Calculated properties

At the r²SCAN level, Ni2Si2Y (space group P4/nmm, #129) shows an interband ε_2 at 0.5 eV of 45, an interband ε_2 at 0.75 eV of 33, an interband ε_2 at 1 eV of 27, an interband ε_2 at 1.25 eV of 19, an interband ε_2 at 1.5 eV of 14 and an interband ε_2 at 2 eV of 12.